Simulation summary

According to r2SCAN meta-GGA, Mg<sub>2</sub>BaN<sub>2</sub> (space group P-3m1, no. 164) (at 9 GPa) has a lowest optical phonon at the zone centre (negative if imaginary) of 87.69 cm⁻¹, a mean lattice thermal conductivity at 300 K of 10.44 W/(m K), a lattice thermal conductivity across the c axis at 300 K of 12.38 W/(m K), a lattice thermal conductivity along the c axis at 300 K of 6.558 W/(m K) and a mean lattice thermal conductivity at 300 K with a single isotope of each element of 10.69 W/(m K).

According to r2SCAN meta-GGA, GaZn<sub>2</sub>PN<sub>4</sub> (space group I-4, no. 82) (+1% biaxial strain in the (001) plane) has a lowest optical phonon at the zone centre (negative if imaginary) of 173.7 cm⁻¹.